DFT results

compound & system & theory & remark & intrinsic coercive field from the path's steepest slope (forward) [MV/cm] & intrinsic coercive field from the path's steepest slope (backward) [MV/cm] \\
\hline
La,Gd-codoped polar orthorhombic (Pca2_1) HfO2 with La on 6.25% and Gd on 6.25% of the cation sites and compensating vacancies on 3.12% of the O sites & stress-free, one SQS (Hf28La2Gd2O62), homogeneous switching, polar layers become spacers and spacers become polar & GGA-PBEsol & the same calculation in r2SCAN+rVV10 missed its lab check; includes an atom's hop to another site; real films switch at far lower fields & 12.9 & 7.1 \\
HfO2 (polar orthorhombic, No. 29) doped with Al on 3.12% of cation sites and F on 1.56% of anion sites & unstressed, one Hf31AlO63F SQS, uniform polarization inversion, SA-type oxygen displacement across the cation planes, Pbcm structure on the path & r2SCAN+rVV10 & this method missed its lab check; real films switch at far lower fields & 15.3 & 15.3 \\
Hf0.5Zr0.5O2:(La,Ta) in the polar Pca2₁ phase, on 6.25% and 6.25% of cation sites respectively & cell relaxed to zero stress, single Hf14Zr14La2Ta2O64 SQS, all units switched together via the tetragonal structure & GGA-PBEsol & the same calculation in r2SCAN+rVV10 missed its lab check; real films switch at far lower fields & 10.3 & 12.2 \\
La,Y-codoped polar orthorhombic (Pca2_1) HfO2 with La on 6.25% and Y on 6.25% of the cation sites and compensating vacancies on 3.12% of the O sites & unstressed, one Hf28La2Y2O62 SQS, uniform polarization inversion, SA-type oxygen displacement across the cation planes, Pbcm structure on the path & r²SCAN & the same calculation in r2SCAN+rVV10 missed its lab check; real films switch at far lower fields & 28.6 & 18.3 \\
wurtzite AlN with Lu on 8.33% of the cation sites & (0001) film at +2% biaxial strain, one quasi-random Al44Lu4N48 cell, uniform polarization reversal through the layered hexagonal structure & GGA-PBEsol & the same calculation in r2SCAN+rVV10 missed its lab check; real films switch at far lower fields & 23.5 & 23.5 \\
Pca2_1 ZrO2:Ta with 12.5% Ta and 3.12% charge-compensating vacancies, both on the cation sublattice & stress-free, one SQS (Zr27Ta4O64), homogeneous switching, polar layers become spacers and spacers become polar & r²SCAN & the same calculation in r2SCAN+rVV10 missed its lab check; real films switch at far lower fields & 6.8 & 5.6 \\
Gd,Ce-codoped polar orthorhombic (Pca2_1) Hf0.5Zr0.5O2 with Gd on 6.25% and Ce on 3.12% of the cation sites and compensating vacancies on 1.56% of the O sites & stress-free, one SQS (Zr15Hf14Gd2CeO63), homogeneous switching, polar layers become spacers and spacers become polar & r²SCAN & the same calculation in r2SCAN+rVV10 missed its lab check; real films switch at far lower fields & 10.1 & 6.6 \\
ZrO2:(Ga,Ta) in the polar Pca2₁ phase, on 3.12% and 3.12% of cation sites respectively & unstressed, one Zr30GaTaO64 SQS, uniform polarization inversion, SA-type oxygen displacement across the cation planes, Pbcm structure on the path & r²SCAN & the same calculation in r2SCAN+rVV10 missed its lab check; real films switch at far lower fields & 13.4 & 13.3 \\
Al,Ti-codoped polar orthorhombic (Pca2_1) HfO2 with Al on 6.25% and Ti on 3.12% of the cation sites and compensating vacancies on 1.56% of the O sites & unstressed, one Hf29Al2TiO63 SQS, uniform polarization inversion, SA-type oxygen displacement across the cation planes, Pbcm structure on the path & LDA & the same calculation in r2SCAN+rVV10 missed its lab check; real films switch at far lower fields & 19.0 & 16.2 \\
polar orthorhombic (Pca21) HfO2 with Ce on 6.25% of the cation sites & (111) film at 0% biaxial strain, one quasi-random Hf30Ce2O64 cell, uniform polarization reversal with the polar and spacer layers swapping roles & r2SCAN+rVV10 & this method missed its lab check; another path to the same state is lower; real films switch at far lower fields & 15.4 & 15.4 \\
ZrO2:(In,Ta) in the polar Pca2₁ phase, on 3.12% and 3.12% of cation sites respectively & cell relaxed to zero stress, single Zr30InTaO64 SQS, all units switched together via the tetragonal structure & GGA-PBEsol & the same calculation in r2SCAN+rVV10 missed its lab check; real films switch at far lower fields & 10.5 & 11.2 \\
vacancy-compensated Ba-doped Pca2₁ ZrO2, Ba on 3.12% of cation sites and vacancies on 1.56% of O sites & +1% biaxially strained (111) film, disorder represented by a single Zr31BaO63 SQS, concerted polarization flip via Pbcm as the oxygens pass between cations from one side of their plane to the other & LDA & the same calculation in r2SCAN+rVV10 missed its lab check; real films switch at far lower fields & 17.4 & 15.7 \\
Ce-substituted Pca2₁ Hf0.5Zr0.5O2, 6.25% of cation sites & (001) film, -3% biaxial strain, Hf15Zr15Ce2O64 SQS cell, homogeneous polarization switching via the tetragonal phase & GGA-PBEsol & the same calculation in r2SCAN+rVV10 missed its lab check; real films switch at far lower fields & 12.4 & 11.9 \\
polar orthorhombic (Pca21) ZrO2 with Ge on 12.5% of the cation sites, with the dopants filling adjacent cation planes in turn, normal to the polar phase's a axis & stress-free, Zr28Ge4O64 cell, uniform polarization reversal with the polar and spacer layers swapping roles & r²SCAN & the same calculation in r2SCAN+rVV10 missed its lab check; real films switch at far lower fields & 7.2 & 7.8 \\
HfO2 (Pca2₁) & (001) film, ε_biax = +1%, homogeneous ferroelectric switching with a tetragonal intermediate structure & LDA & the same calculation in r2SCAN+rVV10 missed its lab check; real films switch at far lower fields & 18.3 & 18.2 \\
AlN (wurtzite), Zn content 8.33% and Si content 8.33% of cation sites & uniform switching path through layered-hexagonal, (0001) film, ε_biax = -2%, one quasirandom Al40Zn4Si4N48 cell & r2SCAN+rVV10 & this method missed its lab check; real films switch at far lower fields & 48.7 & 48.7 \\